DFT results

Formula & Symmetry & Method & ΔE$_f$ [eV per atom] \\
\hline
Cr3Ni3B2 & P21 & GGA-PBE & -0.16 \\